{"formula": "TiSi2", "sg": "Fddd", "case": "P migration by the interstitial mechanism, at rest P takes a site of Si and pushes that atom out, with a the shortest axis and c the longest", "xc": "PBEsol on rescaled r²SCAN geometries", "remark": "not checked against measurements; a lower, broken-up form of the interstitial isn't counted; an unconverged hop may be higher; the path seems to pass a lower site, so the real barrier is higher", "classical migration barrier in the [100] direction (no zero-point correction) [eV]": 0.19, "diffusion barrier along [100] with r2SCAN zero-point correction [eV]": 0.18}